DFT results

compound & case & functional & near-Fermi-level density of states (DOS, window half-width ≈ 0.2 eV) [states/eV per atom] \\
\hline
beta-WP$_{2}$ & +3.6% [100]/[001] shear strain & LAK & 0.166 \\